{"compound": "Pt₆Ni₅Sb", "space_group": "Immm", "method": "DFT-r2SCAN", "antimony electric field gradient (EFG) asymmetry parameter": 0.07}